GGA-PBEsol run on Ta5Nb in P2/m finished: volume = 17.6 Å³/atom
GGA-PBE run on Mg3SnSi2N6 in P31m finished: volume = 12.0 Å³/atom
GGA-PBEsol run on Cd₂ZnTe₃ in Imm2 finished: energy of formation = -0.38 eV/atom
optB88-vdW run on HfPt2SeS4Te in Cm finished: volume = 22.6 Å³/atom
LDA run on Heusler Ni₂MnSn(110) surface in Fm3̄m, 8.4 Å slab (remark: doubtful: it includes the strain energy of another functional's geometry) finished: surface energy = 1.67 J/m2
WC run on Ti₂SnSi₃O₁₂ in P1 finished: calculated band gap = 3.60 eV
PBE+D3(BJ) run on BiSbS₃ in Cm finished: mean spacing of the layers = 8.801 Å
GGA-PBEsol run on Ni4GeSi in Pmn21, (100) surface, 5.6 Å film finished: mean distance to the nearest neighbour = 2.314 Å, distance between the film's outermost nuclei = 4.128 Å, shortest distance between two atoms = 2.244 Å
LDA run on antifluorite diiridium phosphide (remark: doubtful: it includes the strain energy of another functional's geometry) finished: energy of formation = -0.37 eV/atom
GGA-PBEsol run on FePt (iron platinum) in R3̄m, (112̄0)-oriented surface, 8.1 Å slab finished: mean distance to the nearest neighbour = 2.558 Å, distance between the film's outermost nuclei = 6.604 Å, shortest distance between two atoms = 2.467 Å
r²SCAN run on Na₂PtH₆(110) surface in Fm3̄m, 10.2 Å slab finished: electron affinity = 2.41 eV
r²SCAN+D3(BJ) run on CaBe₂Ge₂ in P4/nmm finished: density of states within about 0.2 eV of the Fermi level = 0.124 states/eV per atom
PBE+D3(BJ) run on NbSnS₄ in C2/m finished: density of states within about 0.4 eV of the Fermi level = 0.349 states/eV per atom
rev-vdW-DF2 run on β-RuP4 in P-1, (010) surface, 13.2 Å film finished: electron affinity = 5.23 eV
r²SCAN+D3(BJ) run on Al₂PCl in Pmn2₁ (remark: doubtful: it includes the strain energy of another functional's geometry) finished: energy of formation = -0.69 eV/atom
GGA-PBEsol run on fluorite europium(II) fluoride (remark: doubtful) finished: density of states within about 0.2 eV of the Fermi level = 0.243 states/eV per atom, spin polarisation near the Fermi level = 93.30 %
r²SCAN run on rutile hafnia(001) surface, 9.6 Å slab finished: electron affinity = 1.73 eV; vs measured: HfO2 (phase not stated): electron affinity = 2.7 eV
GGA-PBEsol run on Na₄ZrCO₆(100) surface in C2, 14.0 Å slab finished: calculated band gap = 2.96 eV
GGA-PBE run on Al₃GaPAs₂Sb in Cm finished: energy of formation = -0.37 eV/atom
LDA run on Mg2ZnO3 in Immm, (010) surface, 4.2 Å film (remark: doubtful: it includes the strain energy of another functional's geometry) finished: surface energy = 1.16 J/m2
LDA run on theta-CuGa₂ in P4/mmm, Fe substituting for Cu, on 1 of 8 sublattice sites finished: density of states within about 0.4 eV of the Fermi level = 0.306 states/eV per atom
GGA-PBE run on LaCu₂Si₂ in I4/mmm, Ge substituting for Si, on 1 of 10 sublattice sites finished: density of states within about 0.4 eV of the Fermi level = 0.288 states/eV per atom
r²SCAN+D3(BJ) run on In₃Ga₃Se₂Te₄ in Cm, Sb substituting for Te (site 2 of 4), on 1 of 12 sublattice sites finished: substitution energy = 1.49 eV
r²SCAN run on CrO₂ (chromium dioxide), (001) thin film, ~7 Å thick, outermost O replaced by S finished: net moment = 0.67 μB/atom